Calculated properties

When Sn5SSe3Te (space group R3m, rhombohedral) (+1.5% uniaxial strain along [0001]) is calculated with SG4 (remark: without LO-TO splitting), the highest phonon wavenumber at q = 0 (without LO–TO splitting) is 199 cm^-1. We ran PBEsol on Hf3Co4Zn (space group R-3m, rhombohedral) and found that its net spin moment is 0.23 μB per atom. We ran optB88-vdW on Fe6SiGe2 (space group P-62m, hexagonal) and found that its volume is 12.2 A^3/atom. We ran PBEsol on TiRu3 (space group P63/mmc, hexagonal) and found that its near-Fermi-level density of states (DOS, window half-width ≈ 0.2 eV) is 1.145 states/eV per atom, its VRH shear modulus G is 97.19 GPa, its VRH Young's modulus is 260.8 GPa, its C11 is 390.9 GPa, its C12 is 224.4 GPa and its C13 is 195.8 GPa. When Zr3N2 (space group R-3m, rhombohedral) (at 4.5 GPa) is calculated with LDA+SOC, the theoretical band gap Eg is 0.00 eV. We ran HISS on MnCo3Ga4 (space group P4/mmm, tetragonal) (+2% uniaxial strain along [001]) and found that its theoretical band gap Eg is 0.00 eV. When BiInS2 (space group R3m, rhombohedral) is calculated with PBEsol, the crystallographic density Dx is 6.249 g/cm3, the average nearest-neighbour interatomic distance is 2.845 angstrom, the unit-cell edge length a is 3.994 angstrom and the mean Bi-site bond distance (CN = 6) is 2.831 angstrom. When V3Mn2Fe (space group P4/mmm) is calculated with PBEsol, the unit-cell edge length a is 2.838 angstrom, the c lattice constant is 8.486 angstrom, the crystallographic density Dx is 7.739 g/cm3 and the average nearest-neighbour interatomic distance is 2.447 angstrom. We ran r2SCAN on Na2InYI6 (space group R3) and found that its lowest zone-center optical phonon frequency (negative if imaginary) is 31.42 cm^-1. When Ba2Zn2O2SeTe (space group P3m1, trigonal) is calculated with PBEsol (remark: doubtful), the average high-frequency dielectric constant is 5.974 and the static refractive index n(0) averaged over directions is 2.444. We ran HSE06+D3(BJ) on SrBi2O4 (space group C2/m, monoclinic) and found that its theoretical band gap Eg is 3.72 eV. When 2H-copper aluminum oxide (space group P63/mmc, hexagonal) (-2.4% biaxial strain in the (11-20) plane) is calculated with MACE-MPA-0+D3(BJ) (machine-learned potential), the total energy per atom referenced to zero strain is 17.81 meV atom⁻¹ and the ⟨σ∥⟩ (tension positive) is -12.34 GPa. When CoNiZnGa (space group I-4m2, tetragonal) is calculated with HSE06, the near-Fermi-level density of states (DOS, window half-width ≈ 0.2 eV) is 0.349 states/eV per atom and the average vF is 4.721 10⁵ m/s. We ran LDA on lead metasilicate (space group Pm-3m, cubic) (-1.5% biaxial strain in the (001) plane) and found that its theoretical minimum vertical band gap is 2.885 eV. We ran r2SCAN on Lu6WS12 (space group R-3, rhombohedral) and found that its theoretical minimum vertical band gap is 0.892 eV. We ran HSE12 on Pt2Pd2Cd (space group Immm, orthorhombic) and found that its theoretical band gap Eg is 0.00 eV.